Simulation summary

| crystal | symmetry | system | theory | remark | on-site force constant of Pt along the softest direction [eV/Å²] | middle eigenvalue of the on-site force-constant matrix of Pt [eV/Å²] | largest eigenvalue of the on-site force-constant matrix of Pt [eV/Å²] |
|---|---|---|---|---|---|---|---|
| 4H-SiC | P6_3mc | platinum-for-carbon substitution, neutral defect on a quasi-cubic C site of the 4H lattice | HSE | from a small supercell, whose images affect the defect strongly | 20.1 | 20.1 | 27.0 |
| ZnInGaO4 | R3m | Pt on Zn's site, ordered model, charge +2, 2 unpaired electrons | r²SCAN | - | 15.7 | 15.7 | 33.2 |
| diamond (C) | - | substitutional platinum, charge state -1, 3 unpaired electrons | HSE | its small supercell probably lowers the symmetry; from a small supercell, whose images affect the defect strongly | 46.0 | 46.3 | 46.3 |
| zinc-blende GeSi | F-43m | Pt on Si's site, ordered model, neutral | r²SCAN | rough, as its electronic state depends on the k-points; rough, as an atom is too loosely held to be harmonic | 11.9 | 11.9 | 17.1 |
| wurtzite AlN | P63mc | Pt on Al's site, neutral, 3 unpaired electrons | GGA-PBEsol | - | 9.8 | 9.8 | 10.5 |
| bixbyite In2O3 | - | platinum-for-indium substitution, In(S6) site, q = +1 | GGA-PBEsol | - | 33.1 | 43.3 | 43.3 |
| Si | - | substitutional platinum, net charge: +1, unpaired electrons: 1 | GGA-PBEsol | rough, as its electronic state depends on the k-points | 13.1 | 13.1 | 14.9 |